Simulation summary

PBEsol run on yttrium chromium nitride Y2CrN (space group R-3m) finished: longitudinal sound velocity vl (polycrystalline) = 4.584 km s⁻¹, transverse sound velocity vt of the polycrystalline aggregate = 2.822 km s⁻¹, Debye temperature from elastic wave velocities = 348.7 K
r2SCAN run on BaSrMoWO8 (space group I-4m2) finished: static k value = 7.1